DFT results

Within r2SCAN meta-GGA, the undissociated screw dislocation in carbon (Fd-3m, No. 227) (Burgers vector 1/2⟨110⟩, line along ⟨110⟩, core structure: glide set, reconstructed with a double period, dipole array with cores 12 Å apart) (remark: the same calculation in HSE06 missed its lab check) is found to have a topmost filled level measured from the top of the bulk valence band, at a bulk gap of 4.38 eV of 0.08 eV and a lowest unoccupied level relative to the bulk VBM (bulk band gap 4.38 eV) of 3.56 eV.

Within dielectric-dependent r²SCAN hybrid on r²SCAN geometries, the undissociated screw dislocation in zinc sulfide (F-43m, No. 216) (Burgers vector 1/2⟨110⟩, line along ⟨110⟩, core structure: shuffle set, in the middle of a six-membered ring, dipole array with cores 19 Å apart) (remark: the same calculation in HSE06 missed its lab check) is found to have a topmost filled level measured from the top of the bulk valence band, at a bulk gap of 3.95 eV of 0.13 eV and a lowest unoccupied level relative to the bulk VBM (bulk band gap 3.95 eV) of 3.75 eV.

The interstitial-type Frank partial dislocation in gallium phosphide (F-43m, No. 216) (Burgers vector b = 1/3⟨111⟩, dislocation line ∥ ⟨110⟩, stacking fault plane (111), most stable core found, periodic dipole array, core–core distance 19 Å) was studied in HSE06 on r²SCAN geometries (remark: this method missed its lab check; the cell has little or no gap, so it may not be converged; bands overlap or are partly filled), where its highest occupied electronic state of the two cores, referenced to the bulk valence band edge (bulk Eg = 2.23 eV) equals 0.94 eV and its lowest unoccupied state above the bulk valence band maximum, over both dislocation cores, for a bulk band gap of 2.23 eV equals 1.10 eV.

Within dielectric-dependent r²SCAN hybrid on r²SCAN geometries, the basal 90° Shockley partial in GaN (P63mc) (Burgers vector 1/3⟨1-100⟩, line along ⟨11-20⟩, glide plane (0001), lowest core structure found, dipole array with cores 15 Å apart) (remark: the same calculation in HSE06 missed its lab check) is found to have a highest occupied electronic state of the two cores, referenced to the bulk valence band edge (bulk Eg = 3.7 eV) of 0.82 eV and a lowest unoccupied state above the bulk valence band maximum, over both dislocation cores, for a bulk band gap of 3.7 eV of 3.26 eV.

Within HSE06 on r²SCAN geometries, the 90° Shockley partial dislocation in aluminum phosphide (F-43m, No. 216) (Burgers vector 1/6⟨112⟩, line along ⟨110⟩, glide plane (111), core structure: glide set, with the double-period reconstruction, dipole array with cores 19 Å apart) (remark: this method missed its lab check) is found to have a highest occupied electronic state of the two cores, referenced to the bulk valence band edge (bulk Eg = 2.28 eV) of 1.13 eV and a lowest unoccupied state above the bulk valence band maximum, over both dislocation cores, for a bulk band gap of 2.28 eV of 2.17 eV.

Within dielectric-dependent r²SCAN hybrid on r²SCAN geometries, the 1/6⟨20-23⟩ partial dislocation in zinc oxide (P63mc, No. 186) ((0001) stacking fault bounded by 1/6⟨2-203⟩ partials running along ⟨11-20⟩, minimum-energy core found, arrayed dipoles with a core-to-core spacing of 13 Å) (remark: the same calculation in HSE06 missed its lab check) is found to have a highest occupied electronic state of the two cores, referenced to the bulk valence band edge (bulk Eg = 3.36 eV) of 1.05 eV and a lowest unoccupied state above the bulk valence band maximum, over both dislocation cores, for a bulk band gap of 3.36 eV of 3.07 eV.

Within r2SCAN meta-GGA, the 90° Shockley partial in CdTe (F-43m) (Burgers vector 1/6⟨112⟩, line along ⟨110⟩, glide plane (111), core structure: glide set, unreconstructed, dipole array with cores 22 Å apart) (remark: the same calculation in HSE06 missed its lab check; the cell has little or no gap, so it may not be converged; bands overlap or are partly filled) is found to have a highest occupied electronic state of the two cores, referenced to the bulk valence band edge (bulk Eg = 1.17 eV) of 1.04 eV and a lowest unoccupied state above the bulk valence band maximum, over both dislocation cores, for a bulk band gap of 1.17 eV of 1.02 eV.

The c-type threading dislocation in indium nitride (P63mc, No. 186) (Burgers vector [0001], line along [0001], core structure: double 6 ring, with its middle columns unbonded, dipole array with cores 21 Å apart) was studied in r2SCAN meta-GGA (remark: the same calculation in HSE06 missed its lab check; the cell has little or no gap, so it may not be converged; bands overlap or are partly filled), where its topmost filled level measured from the top of the bulk valence band, at a bulk gap of 0.08 eV equals 0.72 eV and its lowest unoccupied level relative to the bulk VBM (bulk band gap 0.08 eV) equals 0.76 eV.

Within dielectric-dependent r²SCAN hybrid on r²SCAN geometries, the interstitial-type Frank partial dislocation in germanium (Fd-3m, No. 227) (Burgers vector 1/3⟨111⟩, line along ⟨110⟩, fault plane (111), core structure: 5/7 ring, with every atom fourfold, dipole array with cores 20 Å apart) (remark: the same calculation in HSE06 missed its lab check; the cell has little or no gap, so it may not be converged; an electronic state is unsure) is found to have a topmost filled level measured from the top of the bulk valence band, at a bulk gap of 0.59 eV of 0.08 eV and a lowest unoccupied level relative to the bulk VBM (bulk band gap 0.59 eV) of 0.18 eV.

The interstitial-type Frank partial dislocation in zinc telluride (F-43m, No. 216) (Burgers vector b = 1/3⟨111⟩, dislocation line ∥ ⟨110⟩, stacking fault plane (111), most stable core found, periodic dipole array, core–core distance 22 Å) was studied in r2SCAN meta-GGA (remark: the same calculation in HSE06 missed its lab check), where its highest occupied electronic state of the two cores, referenced to the bulk valence band edge (bulk Eg = 1.8 eV) equals 0.44 eV and its lowest unoccupied state above the bulk valence band maximum, over both dislocation cores, for a bulk band gap of 1.8 eV equals 1.33 eV.

The negative Frank partial dislocation in boron arsenide (F-43m, No. 216) (Burgers vector b = 1/3⟨111⟩, dislocation line ∥ ⟨110⟩, stacking fault plane (111), most stable core found, periodic dipole array, core–core distance 14 Å) was studied in r2SCAN meta-GGA (remark: the same calculation in HSE06 missed its lab check), where its highest occupied electronic state of the two cores, referenced to the bulk valence band edge (bulk Eg = 1.4 eV) equals -0.01 eV and its lowest unoccupied state above the bulk valence band maximum, over both dislocation cores, for a bulk band gap of 1.4 eV equals 0.74 eV.

Within dielectric-dependent r²SCAN hybrid on r²SCAN geometries, the negative Frank partial dislocation in silicon carbide (P63mc, No. 186) (4H stacking, ⟨11-20⟩ line with b = 1/4[0001], fault lying in (0001), lowest-energy reconstruction found for the core, dipole array, core spacing 16 Å) (remark: the same calculation in HSE06 missed its lab check) is found to have a highest occupied electronic state of the two cores, referenced to the bulk valence band edge (bulk Eg = 3.51 eV) of 0.59 eV and a lowest unoccupied state above the bulk valence band maximum, over both dislocation cores, for a bulk band gap of 3.51 eV of 2.59 eV.

Within dielectric-dependent r²SCAN hybrid on r²SCAN geometries, the 1/2⟨110⟩{001} edge dislocation in boron phosphide (F-43m, No. 216) (Burgers vector 1/2⟨110⟩, line along ⟨110⟩, glide plane (001), core structure: 5/7 ring, dipole array with cores 15 Å apart) (remark: the same calculation in HSE06 missed its lab check; the crystal between the cell's cores is strongly sheared) is found to have a highest occupied electronic state of the two cores, referenced to the bulk valence band edge (bulk Eg = 2.0 eV) of 0.28 eV and a lowest unoccupied state above the bulk valence band maximum, over both dislocation cores, for a bulk band gap of 2.0 eV of 1.29 eV.

Within HSE06 on r²SCAN geometries, the Frank partial of interstitial type in BN (F-43m) (Burgers vector 1/3⟨111⟩, line along ⟨110⟩, fault plane (111), lowest core structure found, dipole array with cores 12 Å apart) (remark: this method missed its lab check; the cell has little or no gap, so it may not be converged) is found to have a highest occupied electronic state of the two cores, referenced to the bulk valence band edge (bulk Eg = 5.79 eV) of 2.49 eV and a lowest unoccupied state above the bulk valence band maximum, over both dislocation cores, for a bulk band gap of 5.79 eV of 3.39 eV.

The undissociated screw dislocation in aluminum antimonide (F-43m, No. 216) (Burgers vector 1/2⟨110⟩, line along ⟨110⟩, core structure: shuffle set, in the middle of a six-membered ring, dipole array with cores 21 Å apart) was studied in HSE06 on r²SCAN geometries (remark: this method missed its lab check), where its topmost filled level measured from the top of the bulk valence band, at a bulk gap of 1.79 eV equals 0.23 eV and its lowest unoccupied level relative to the bulk VBM (bulk band gap 1.79 eV) equals 1.32 eV.

The 1/2⟨110⟩{001} edge dislocation in zinc selenide (F-43m, No. 216) (b = 1/2⟨110⟩, ξ ∥ ⟨110⟩, (001) glide plane, most favourable core geometry identified, periodic array of dipoles with cores spaced 19 Å) was studied in r2SCAN meta-GGA (remark: the same calculation in HSE06 missed its lab check; the crystal between the cell's cores is strongly sheared), where its highest occupied electronic state of the two cores, referenced to the bulk valence band edge (bulk Eg = 1.88 eV) equals 0.99 eV and its lowest unoccupied state above the bulk valence band maximum, over both dislocation cores, for a bulk band gap of 1.88 eV equals 1.38 eV.

Within dielectric-dependent r²SCAN hybrid on r²SCAN geometries, the TED in aluminum nitride (P63mc, No. 186) (Burgers vector 1/3⟨11-20⟩, line along [0001], glide plane (1-100), core structure: 4 ring, dipole array with cores 18 Å apart) (remark: the same calculation in HSE06 missed its lab check) is found to have a topmost filled level measured from the top of the bulk valence band, at a bulk gap of 6.64 eV of 0.51 eV and a lowest unoccupied level relative to the bulk VBM (bulk band gap 6.64 eV) of 5.84 eV.

Within HSE06 on r²SCAN geometries, the Frank partial of vacancy type in GaAs (F-43m) (Burgers vector 1/3⟨111⟩, line along ⟨110⟩, fault plane (111), lowest core structure found, dipole array with cores 18 Å apart) (remark: this method missed its lab check) is found to have a highest occupied electronic state of the two cores, referenced to the bulk valence band edge (bulk Eg = 1.36 eV) of 0.10 eV and a lowest unoccupied state above the bulk valence band maximum, over both dislocation cores, for a bulk band gap of 1.36 eV of 1.22 eV.

Within r2SCAN meta-GGA, the 90° Shockley partial dislocation in gallium antimonide (F-43m, No. 216) (Burgers vector 1/6⟨112⟩, line along ⟨110⟩, glide plane (111), core structure: glide set, with the single-period reconstruction, dipole array with cores 21 Å apart) (remark: the same calculation in HSE06 missed its lab check; the cell has little or no gap, so it may not be converged; bands overlap or are partly filled) is found to have a highest occupied electronic state of the two cores, referenced to the bulk valence band edge (bulk Eg = 0.42 eV) of 0.04 eV and a lowest unoccupied state above the bulk valence band maximum, over both dislocation cores, for a bulk band gap of 0.42 eV of 0.03 eV.

The perfect screw dislocation in Si (Fd-3m) (Burgers vector 1/2⟨110⟩, line along ⟨110⟩, core structure: glide set, reconstructed with a double period, dipole array with cores 19 Å apart) was studied in r2SCAN meta-GGA (remark: the same calculation in HSE06 missed its lab check), where its topmost filled level measured from the top of the bulk valence band, at a bulk gap of 0.77 eV equals 0.21 eV and its lowest unoccupied level relative to the bulk VBM (bulk band gap 0.77 eV) equals 0.56 eV.

The perfect screw dislocation in InAs (F-43m) (Burgers vector 1/2⟨110⟩, line along ⟨110⟩, core structure: shuffle set, in the middle of a six-membered ring, dipole array with cores 21 Å apart) was studied in HSE06 on r²SCAN geometries (remark: this method missed its lab check; the cell has little or no gap, so it may not be converged), where its topmost filled level measured from the top of the bulk valence band, at a bulk gap of 0.36 eV equals 0.11 eV and its lowest unoccupied level relative to the bulk VBM (bulk band gap 0.36 eV) equals 0.27 eV.